| crystal | space group | method | result |
|---|---|---|---|
| Mn<sub>2</sub>Pt<sub>5</sub>Ge | Pbam | r2SCAN | calculated bandgap 0.0 eV |
| NbCoRu(110) surface | I4mm | r2SCAN | surface energy 2.4 J/m² |
| InNb<sub>3</sub>O<sub>9</sub> | P2<sub>1</sub>/m | r2SCAN | ΔE<sub>f</sub> -2.7 eV/atom |
| Na<sub>2</sub>GeS<sub>3</sub> | P2<sub>1</sub>/c | r2SCAN | ΔE<sub>f</sub> -1.0 eV/atom |